Tl₃Mg₂Br₇ (Cmmm); r2SCAN+rVV10; nearest neighbours (Mg–Br) 2.56 Å; nearest neighbours (Tl–Br) 3.47 Å
Mg5Ag6Al (Immm); r²SCAN; nearest neighbours (Ag–Al) 2.75 Å; nearest neighbours (Mg–Ag) 2.81 Å